Computed values

Y2TiPd9 in P4/mmm, neutral Pd-on-Y antisite, 24-atom cell | r²SCAN | mean outward relaxation of the nearest neighbours around the defect: -0.038 Å | displacement d_max of the most displaced host atom: 0.112 Å
ordered Cd₀.₅Hg₀.₅S₀.₂₅Se₀.₇₅ in #6, neutral Cd monovacancy (next to 1 S and 3 Se), supercell size: 32 atoms | r²SCAN | mean outward relaxation of the nearest neighbours around the defect: -0.189 Å | displacement d_max of the most displaced host atom: 0.276 Å